otherwise hydrogen-covered silicon (110) face, band of the rock of SiH3 bonded to Ge (2 modes per cell) at the reacting site before the step SiH3* → SiH* + H2(g) (at two bonded surface atoms (Ge-SiH3 and Ge-H)), lateral cell size 1.3 nm² | rev-vdW-DF2 (remark: not checked against measurements) | IR band intensity per simulation cell (electric field along the surface normal) 1.8 km/mol
hydroxylated (101) face of α-cristobalite SiO2 with 4.9 OH nm⁻² present as single silanols, band of the symmetric C-H stretch of CH3 bonded to N (4 modes per cell) at the reacting site before the step O-Hf(C5H5)(NMe2)2* → O-HfH(C5H5)(NMe2)* + MeN=CH2 (earlier: HfCp(NMe2)3 binds at O-H and loses NMe2 as HNMe2), lateral cell size 1.6 nm² | rev-vdW-DF2 (remark: not checked against measurements) | IR band intensity per simulation cell (electric field along the surface normal) 45 km/mol